First-principles data

- B4NP3 (P3m1, #156): r2SCAN+rVV10 directionally averaged hole effective mass (harmonic mean) 0.339 m0
- SnGeSeTe (R3m, #160), external pressure of 0.5 GPa: DD-r2SCANH calculated bandgap energy 0.6 eV